First-principles data

Task: estimate the rev-vdW-DF2 result for PtS2 (space group P-3m1) (on the lattice of NiS2).
Answer: density of states within about 0.2 eV of the Fermi level 0.123 states/eV per atom, shear modulus (Hill average) 71.84 GPa, Young's modulus (Hill average) 182.3 GPa, elastic constant C11 319.2 GPa, elastic constant C12 121.5 GPa and elastic constant C13 93.43 GPa

Q: What does rev-vdW-DF2 give for SnS₂O₆ (space group #164)?
A: The energy of formation is -1.30 eV per atom.

Q: What does HISS give for Nb2In (space group I4/mmm) (remark: without LO-TO splitting)?
A: The top optical phonon is 228 cm⁻¹.

Task: estimate the LDA result for ilmenite magnesium titanate (uniaxial strain ε = -3% along [0001]).
Answer: calculated smallest direct gap 3.631 eV
Measurements on unstrained MgTiO3 (R-3) find a band gap of 3.7 eV (298 K).

Task: estimate the r2SCAN result for CsCdAs₃O₆ (space group #146).
Answer: energy of formation -1.40 eV per atom

Task: estimate the r2SCAN result for LaRhTl₄Si₂ (space group #123).
Answer: shear modulus (Hill average) 13.11 GPa, Young's modulus (Hill average) 36.75 GPa, elastic constant C11 77.60 GPa, elastic constant C12 69.05 GPa, elastic constant C13 50.94 GPa and elastic constant C33 71.39 GPa

Q: What does PBEsol give for Zn2Cd2S2SeTe (space group Aem2)?
A: The volume is 24.7 Å³ per atom.

Q: What does r2SCAN give for Fe₂CoAlC (space group #123) (under 1.5 GPa)?
A: The net moment is 1.03 μB per atom.

Q: What does r2SCAN give for ZrMoCN (space group #156)?
A: The density of states within about 0.2 eV of the Fermi level is 0.386 states/eV per atom.

Task: estimate the r²SCAN+D3(BJ)-ATM result for C6H12N2O8 (space group P-1) (at 2 GPa) (remark: doubtful).
Answer: mean electron mass 4.24 electron masses

Q: What does PBEsol give for ordered Zr₂PtZn₀.₇₅Hg₀.₂₅ (space group #71)?
A: The volume is 18.1 Å³ per atom.

Task: estimate the LDA result for SrCuBr₄ (space group #140).
Answer: net moment 0.00 μB per atom

Task: estimate the r2SCAN result for TiPdCuIn (space group #216).
Answer: elastic constant C44 79.03 GPa and Poisson's ratio (Hill average) 0.383

Q: What does PET-MAD-S 1.6 (machine-learned potential) give for MgAu₅Zn₂ (space group #139) (remark: without LO-TO splitting)?
A: The top optical phonon is 215 cm⁻¹.

Task: estimate the PBEsol result for RhPt₃ (space group #221) (remark: without LO-TO splitting).
Answer: top optical phonon 210 cm⁻¹

Q: What does HSE06 give for BaCuTe₂ (space group #129)?
A: The density of states within about 0.2 eV of the Fermi level is 0.165 states/eV per atom.

Q: What does LDA give for C10H6Al2F4N4 (space group C2/m) (remark: doubtful: it includes the strain energy of another functional's geometry)?
A: The energy of formation is -0.63 eV per atom.

Task: estimate the r2SCAN result for Al₄N₂AsSb (space group #156) (under 5 GPa).
Answer: density of states within about 0.2 eV of the Fermi level 0.256 states/eV per atom

Task: estimate the PBEsol result for Lu₂MnIr₄As₃ (space group #115) (remark: not the ground state).
Answer: density 13.84 g/cm³, mean distance to the nearest neighbour 2.533 Å, lattice constant a 4.043 Å, lattice constant c 10.26 Å and mean distance from the Lu site to its 16 nearest neighbours 3.178 Å

Q: What does SOGGA11-X give for N3Br (space group Cmc21) (at 4 GPa)?
A: The calculated band gap is 4.94 eV.

Task: estimate the r2SCAN result for chalcopyrite cadmium germanium arsenide.
Answer: elastic constant C44 41.81 GPa, Poisson's ratio (Hill average) 0.284, longitudinal speed of sound in a polycrystal 4.318 km/s, transverse speed of sound in a polycrystal 2.370 km/s and elastic Debye temperature 267.9 K
When it is measured, the C44 is 42.1 GPa (chalcopyrite, single crystal, 290 K, ultrasonic wave velocity), the Poisson's ratio is 0.32, the longitudinal speed of sound is 3.78 km/s and the Debye temperature is 253 K (single crystal).

Q: What does PBEsol give for 1T-vanadium diselenide (space group #164) (under 1 GPa)?
A: The calculated band gap is 0.00 eV.

Q: What does rVV10 give for ordered MoTe₁.₂₅S₀.₇₅ (space group #8) (under +3% shear between [001] and [010])?
A: The calculated band gap is 0.53 eV.

Q: What does HSE06 give for Rb₄CuAu₃O₈ (space group #8)?
A: The shortest distance from Rb to its first shell of neighbours is 2.795 Å and the longest distance from Rb to its first shell of neighbours is 3.148 Å.

Q: What does HSE06 give for La₃Y₃P₂As₄ (space group #5)?
A: The calculated band gap is 0.00 eV.

Q: What does AM05 give for LaFe₂Pb (space group #194)?
A: The net moment is 0.86 μB per atom.

Task: estimate the PBEsol+SOC result for U₂N₂S (space group #164).
Answer: density of states within about 0.2 eV of the Fermi level 1.575 states/eV per atom, largest spin moment on one atom 0.865 μB and largest orbital moment on one atom, in size 1.440 μB
When U2N2S (P-3m1) is measured, the ordered moment is 1.3 μB (for U, 4.2 K).

Q: What does r2SCAN give for In₂BNAs₂ (space group #44)?
A: The density is 5.601 g/cm³, the mean distance to the nearest neighbour is 2.173 Å, the lattice constant a is 2.728 Å, the lattice constant b is 3.862 Å, the lattice constant c is 22.75 Å and the mean distance from the N site to its 2 nearest neighbours is 1.504 Å.

Task: estimate the vdW-DF-cx result for FeGaO₄ (space group #14) (remark: not the ground state).
Answer: net moment 0.50 μB per atom

Task: estimate the PBEsol result for Mg₂Sc₂Pt₃ (space group #166).
Answer: energy of formation -0.97 eV per atom

Task: estimate the PBEsol result for FeAlGe (space group #62).
Answer: energy of formation -0.21 eV per atom

Q: What does LDA give for Ru7Ir3 (space group P-6m2) (remark: doubtful: it includes the strain energy of another functional's geometry)?
A: The energy of formation is -0.03 eV per atom.